First-principles data

Crystal, Symmetry, Case, Method, Remark, Result, expt.
Sn3GeSSe7, -, two-dimensional crystal, PBE, doubtful, conduction band minimum below the vacuum level 5.48 eV, -
CaCdPCl, Pmm2, -, RPBE, -, heat of formation -0.96 eV per atom, -
scheelite-type KRuO4, -, -, PBE, -, magnetic moment per atom 0.16 μB per atom, -
Pd2Ni2GeSi, P-6, -, PBE, -, V/N 13.3 Å^3/atom, -
SnHfO4, Cmmm, -, PET-OMat-S (machine-learned potential), -, min. optical phonon freq. at Γ (imag. as negative) 56.20 cm⁻¹, -
LaYSc2O6, R32, -, MACE-MPA-0 (machine-learned potential), -, V/N 13.1 Å^3/atom, -
AlB2N3, P63/mmc, -, rev-vdW-DF2, -, unit cell dimension a 2.503 Å; unit-cell edge length c 25.27 Å; ρ 2.195 g/cm³; mean distance to the closest neighbouring atom 1.798 Å, -
Cd2ZnS2Se, P3m1, +1.5% (0001) biaxial strain, PBEsol, -, lattice strain perpendicular to the (0001) planes -1.169 %, -
cuprite Cu2O, -, +1.5% (001) biaxial strain, PBE, -, theoretical minimum direct band gap 0.375 eV, "unstrained Cu2O (cuprite, Pn-3m): band gap 2.17 eV"
VNF, Cmmm, -, LDA+U, not the ground state, magnetic moment per atom 0.33 μB per atom, -
MgSnSeTe, P-6m2, external pressure of 1.5 GPa, r2SCAN+rVV10, -, V/N 33.8 Å^3/atom, -
NiCu3Al3, Cm, -0.75% uniaxial deformation along [010], PBEsol, -, V/N 12.4 Å^3/atom, -
Ni3O2F4, Pmn21, -, r2SCAN, not the ground state, highest spin magnetic moment among all atomic sites 1.904 μB, -
Cd2AsI, R-3m, -, LDA, -, bulk modulus B 53 GPa, -
Si2CGe, P3m1, -, PBE, -, V/N 15.6 Å^3/atom, -
BiGaO3, R-3c, -, PBE, doubtful: it includes the strain energy of another functional's geometry, heat of formation -1.38 eV per atom, -
Ru3Co5, Pmm2, "(010) in-plane biaxial strain of +3%, no out-of-plane cell relaxation", MACE-MPA-0 (machine-learned potential), -, energy difference ΔE with respect to the unstrained lattice 32.69 meV/atom; average in-plane stress (tensile positive) 13.09 GPa, -
Cd2AsBr, P3m1, -, AM05, -, V/N 31.3 Å^3/atom, -
H4AsF, P63mc, -, PBE0, -, theoretical minimum direct band gap 6.731 eV, -
PbSnO2S, P4/mmm, external pressure of 3 GPa, PBEsol, -, V/N 16.3 Å^3/atom, -
LiAuI4, P21/c, +1% (001) biaxial strain, LAK, -, theoretical energy band gap 0.73 eV, -
In2SiGeO7, Cm, -1.6% uniaxial strain along [001], PBEsol, -, longest center-to-vertex distance in the O coordination polyhedron 1.758 Å; strain averaged over the two transverse directions 0.568 %, -
rutile (TiO2), -, -, PBEsol, -, C33 497.4 GPa; C44 119.0 GPa; Poisson's ratio νH in the Hill approximation 0.291, "C33 484 GPa (rutile, single crystal, 293 K), C44 123.8 GPa (rutile, single crystal), Poisson's ratio 0.29 (rutile)"
Sn2GeSiO8, C2, +3% uniaxial deformation along [100], PBEsol, -, V/N 16.2 Å^3/atom, -